DFT results

1. PbTiO3 (perovskite, 8 f.u. cell, 6 Zr in place of Ti), unstressed Cc phase, one quasi-random configuration, a ≤ b ≤ c in the pseudocubic frame: r²SCAN+rVV10 (remark: not checked against measurements; includes local shifts around the defects) mean polar displacement of Ti along a 0.135 Å, mean polar displacement of Ti along b 0.135 Å, mean polar displacement of Ti along c 0.249 Å
2. anatase TiO2 supercell of 16 formula units with 1 Y and 1 V substituting for Ti, most stable configuration found, fully relaxed cell, P1 symmetry, ideal anatase axes with a ≤ b: DFT (LDA) (remark: not checked against measurements; includes local shifts around the defects) mean polar displacement of Ti along a 0.008 Å, mean polar displacement of Ti along b 0.004 Å, mean polar displacement of Ti along c 0.035 Å